DFT results

Compound  Space group  System  Method  Remark  Result
tetragonal AgGa2Sc2  No. 127  (100) surface, 6.7 Å film  PBEsol  -  E_surf 1.6 J/m2
cubic AlRhRuSi  No. 216  (110) surface, 10.4 Å film  r2SCAN+D3(BJ)  -  electronic density of states near the Fermi level (within about 0.2 eV) 0.346 states/eV per atom
orthorhombic Ba2PtSi  No. 38  (010) surface, 10.1 Å film  r²SCAN  -  electronic density of states near the Fermi level (within about 0.2 eV) 0.721 states/eV per atom
Na3Ce2C4O12F  P63/mmc  -  HISS  -  max. atomic spin moment ms 0.944 μ_B
Ta4C2N  R-3m  (11-20) surface, 4.7 Å film  BEEF-vdW  -  work function φ 4.0 eV
tetragonal Br5Cs2SW  No. 107  phosphorus substituting for sulfur, 1 in 4  r2SCAN+SOC  doubtful: the average over energy may be far from the value at the Fermi level itself, and can even change the other way  electronic density of states near the Fermi level (within about 0.4 eV) 0.307 states/eV per atom
cubic Co4Sb12Sn  No. 204  iron substituting for cobalt, 1 in 8  optB88-vdW  -  electronic density of states near the Fermi level (within about 0.4 eV) 0.383 states/eV per atom
trigonal Al2Mg2Se3Te2  No. 164  freestanding sheet, 2 layers  LDA  -  hole effective mass (harmonic mean over directions) 0.599 m_0
orthorhombic Cd3Hg3Se8Zn2  No. 35  antimony substituting for selenium (next to 2 Cd, 1 Hg and 1 Zn), 1 in 16  HSE06  -  theoretical widest DOS gap near the Fermi level EF 0.501 eV; theoretical HOMO-LUMO gap 0.000 eV
monoclinic Cd3Hg3MgTe7  No. 8  selenium substituting for tellurium (site 2 of 7), 1 in 21  r²SCAN  -  length of lattice vector a 8.010 Å; b-axis length 4.624 Å; unit-cell edge length c 26.47 Å; ⟨dNN⟩ (dopant site, 4-fold coordination) 2.711 Å; volume change per atom -0.853 %
rhombohedral LiLuS2  No. 166  arsenic substituting for sulfur, 1 in 14  HSE12s  -  theoretical widest DOS gap near the Fermi level EF 1.262 eV; theoretical HOMO-LUMO gap 0.784 eV; total magnetization of the cell 1 μ_B; max. atomic spin moment ms 0.500 μ_B
tetragonal Ag4CaY3  No. 123  neutral carbon interstitial, 32-atom cell, from the pure elements  PET-OMAD-S (machine-learned potential)  -  formation energy E_f 1.0 eV
M'-LuO4Ta  -  gold substituting for tantalum, 1 in 4  MS2  doubtful: it includes the strain energy of another functional's geometry  substitution energy 11.4 eV
CaHg2  P6/mmm  (11-20) surface, 4.9 Å film  BLYP  -  E_surf 0.6 J/m2
CaF2-type NiSi2  -  hafnium substituting for nickel, 1 in 8  r2SCAN+rVV10  -  substitution energy 3.0 eV
LaZrSbO6  P312  (11-20) surface, 8.1 Å film  PBEsol  -  E_surf 1.2 J/m2